Calculated properties

| crystal | space group | case | functional | result |
|---|---|---|---|---|
| Fe-Co-Ni compound Fe₃Co₂Ni | P4/mmm, #123 | neutral antisite Co on the Ni sublattice (CoNi), 24 atoms/cell | optB88-vdW | N(E) within ~0.4 eV of EF 1.006 states/eV per atom; spin polarisation of the electronic states near the Fermi level -69.37 %; net spin magnetisation per cell 49.84 Bohr magnetons; maximum spin magnetic moment on a single atom 2.739 Bohr magnetons |
| Sn2GeSi2 | Imm2 | - | r2SCAN | N(E) within ~0.4 eV of EF 0.075 states/eV per atom |
| B2 RuAl | - | - | LDA (VWN) | N(E) within ~0.4 eV of EF 0.733 states/eV per atom |
| Al | Fm-3m, #225 | - | r2SCAN | N(E) within ~0.4 eV of EF 0.352 states/eV per atom |